DFT results

Task: estimate the GGA-PBE result for CsSrICl$_2$ (space group No. 99) (remark: doubtful: the cell and its end members may not have kept one structure).
Answer: energy of mixing ΔE$_{mix}$ (reference states: CsSrCl$_3$ and CsSrI$_3$, both in space group P1) -9.410 meV/atom